With Boltzmann equation in r²SCAN, we obtain for stishovite (silica) (temperature: 600) a mean lattice thermal conductivity in r2SCAN at 600 K of 34.8 W/(m K), a lattice thermal conductivity in its worst direction at 600 K by the Boltzmann equation in r2SCAN of 26.72 W/(m K), a ratio of the best direction's lattice thermal conductivity to the worst's at 600 K by the Boltzmann equation in r2SCAN of 1.91, a mean width of the phonons, as a share of their frequency, at 600 K by the Boltzmann equation in r2SCAN of 1.20 % and a share of the lattice thermal conductivity that is tunnelling between modes at 600 K by the Boltzmann equation in r2SCAN of 2.00 %.